crystal & space group & theory & density [g/cm³] & energy above competing phases [meV/atom] & states at Fermi level [per eV per atom] \\
\hline
Sb$_{2}$Po$_{2}$Se & P$\bar{3}$m1, no. 164 & r2SCAN+D4 & 7.52 & -10 & 0.00 \\